First-principles data

PBEsol predicts that strontium aluminum niobate (P4/mmm) has an elastic Debye temperature of 660.7 K.

PBEsol predicts that NaPb3 (P4/mmm) has an elastic Debye temperature of 105.7 K.